Simulation summary

TaPd$_6$Cu (P4/mmm) by r²SCAN → second-order elastic constant C$_{11}$ 301 GPa, second-order elastic constant C$_{12}$ 114 GPa, second-order elastic constant C$_{13}$ 172 GPa, second-order elastic constant C$_{33}$ 260 GPa, second-order elastic constant C$_{44}$ 113 GPa, second-order elastic constant C$_{66}$ 33.6 GPa
Zr5Ni4P4 (I4/m) by r²SCAN → second-order elastic constant C$_{11}$ 293 GPa, second-order elastic constant C$_{12}$ 109 GPa, second-order elastic constant C$_{13}$ 122 GPa, second-order elastic constant C$_{33}$ 292 GPa, second-order elastic constant C$_{44}$ 113 GPa, second-order elastic constant C$_{66}$ 96.3 GPa